Compound & Space group & Method & Remark & Result \\
\hline
SrCaRhGa & R3m & PBEsol+DMFT & - & largest lasting moment of a d shell in the paramagnet 0.038 μB; largest instantaneous moment of a d shell 1.048 μB; mass enhancement of the quasiparticles 1.025 \\
zirconium molybdenum silicide ZrMoSi$_{2}$ & Pmc2$_{1}$ & PET-OMat-S (machine-learned potential) & - & volume 15.9 Å³ per atom \\
magnesium cadmium mercury sulfide MgCdHg$_{2}$S$_{4}$ & Cm & SevenNet-l3i5 (machine-learned potential) & - & lowest optical phonon at the zone centre (negative if imaginary) 26.76 cm⁻¹ \\
Au$_{2}$HgSnS$_{3}$Te & Cm & HSE06 & doubtful & calculated smallest direct gap 0.749 eV \\
hafnium silver silicide HfAgSi & P-6m2 & r2SCAN & - & density of states within about 0.2 eV of the Fermi level 0.471 states/eV per atom; mean Fermi velocity 3.179 10⁵ m/s; Drude plasma energy (mean over directions) 2.921 eV; Drude plasma energy (along c) 3.412 eV; resistivity times mean free path, ρλ (mean over directions) 20.83 10⁻¹⁶ Ω m²; resistivity times mean free path, ρλ (in the basal plane) 29.65 10⁻¹⁶ Ω m² \\
Sn$_{6}$SiO$_{8}$ & F-43m & HSE06 & - & calculated band gap 2.25 eV \\
AgCuO2 & Pmmm & LDA & - & formation energy -0.63 eV per atom \\
sodium thallium iron oxide NaTlFe$_{2}$O$_{4}$ & C2 & r2SCAN & doubtful: it relaxed to a cell whose proportions differ from the given one's by over 8% & formation energy -1.36 eV per atom \\